Computed values

α-cristobalite SiO2(101) surface with a single-silanol density of 4.9 nm⁻², reaction O-H* + SiMe3(NMe2) → O-SiMe3* + HNMe2 (first ligand exchange), 1.63 nm² cell | r2SCAN+rVV10 | new Si-O bond length in the product 1.66 Å